Calculated properties

| Formula | Space group | System | Theory | Result |
|---|---|---|---|---|
| Mg2VI6 | P-1 | Cl substituting for I (next to 3 Mg), 1 in 24 | r2SCAN+D3(BJ) | energy of substitution -0.9 eV |
| Mo4Co3Ir | Pmm2 | - | r²SCAN | average volume per atom 13 Å^3/atom |
| LaRuAsO | P4/nmm | (100) surface, 4.1 Å film | GGA-PBEsol | VBM depth below vacuum 4.2 eV |
| ScPdNiGa | F-43m | (110) surface, 8.7 Å film | SevenNet-l3i5 (machine-learned potential) | E_surf 1.0 J/m2 |
| MnB2TiO6 | R-3 | - | GGA-PBEsol | second-order elastic constant C13 85.89 GPa; second-order elastic constant C33 187.4 GPa; second-order elastic constant C44 56.01 GPa; largest on-site spin moment 4.224 Bohr magnetons; Poisson's ratio (Voigt–Reuss–Hill average) 0.282 |
| rock-salt cadmium(II) selenide | - | tellurium atom occupying a cadmium lattice site, 1 in every 16 substituted | r²SCAN | N(E) within ~0.4 eV of EF 0.152 states/eV per atom |
| MoW3Cr9 | R3m | - | PET-OMat-S (machine-learned potential) | E_form 0.1 eV/atom |
| LiCu2TaSe2S2 | P2 | - | r²SCAN | shear modulus (VRH average) 14.22 GPa; polycrystalline Young's modulus (Hill) 35.68 GPa; largest normal-mode wavenumber at the simulation cell's Brillouin-zone center 424.4 1/cm; ΔH_mix relative to LiCu2TaSe4 (P-42m) and LiCu2TaS4 (P-42m) -3.419 meV atom⁻¹; Poisson's ratio (Voigt–Reuss–Hill average) 0.255; isotropic aggregate VP 3.054 km s⁻¹ |